{"compound": "Ti2ZrN", "space_group": "Cmmm, No. 65", "system": "neutral Ti vacancy defect (Vac_Ti), Ti-rich", "method": "r2SCAN", "defect formation enthalpy ΔHf [eV]": 3.9}
{"compound": "Zn2Si2As3P", "space_group": "C2", "system": "neutral As vacancy, site 4c at 0.25 0.76 0.26, As-rich", "method": "r2SCAN", "defect formation enthalpy ΔHf [eV]": 3.2}
{"compound": "In2CuAgS4", "space_group": "I-4, No. 82", "system": "neutral Ag vacancy defect (Vac_Ag), Ag-rich", "method": "r2SCAN", "defect formation enthalpy ΔHf [eV]": 0.6}
{"compound": "NiYGe3", "space_group": "Cmmm, No. 65", "system": "neutral Ge vacancy defect (Vac_Ge), site 4j at 0 0.06 0.5, Ge-rich", "method": "r2SCAN", "remark": "ends as Ni on Ge's site beside a vacancy of Ni", "defect formation enthalpy ΔHf [eV]": 1.6}
{"compound": "Ge2Te3", "space_group": "P-31m, No. 162", "system": "neutral Te vacancy defect (Vac_Te), Te-rich", "method": "r2SCAN+rVV10", "defect formation enthalpy ΔHf [eV]": 0.9}
{"compound": "Ni2B", "space_group": "I4/mcm, No. 140", "system": "neutral Ni vacancy defect (Vac_Ni), Ni-rich", "method": "r2SCAN", "defect formation enthalpy ΔHf [eV]": 1.5}
{"compound": "ZrGe2", "space_group": "Cmcm, No. 63", "system": "neutral Ge vacancy defect (Vac_Ge), site 4c at 0 0.75 0.25, Ge-rich", "method": "r2SCAN", "defect formation enthalpy ΔHf [eV]": 0.9}
{"compound": "Ni2CaO4", "space_group": "P2/c, No. 13", "system": "neutral Ca vacancy defect (Vac_Ca), site 2e at 0 0.14 0.25, Ca-rich", "method": "r2SCAN+U", "defect formation enthalpy ΔHf [eV]": 7.6}
{"compound": "AuTa14S2", "space_group": "R-3, No. 148", "system": "neutral Au vacancy defect (Vac_Au), Au-rich", "method": "r2SCAN", "remark": "ends as Ta on Au's site beside a vacancy of Ta", "defect formation enthalpy ΔHf [eV]": 3.9}
{"compound": "chalcopyrite MgGeP2", "system": "neutral Mg vacancy defect (Vac_Mg), Mg-rich", "method": "r2SCAN", "defect formation enthalpy ΔHf [eV]": 4.3}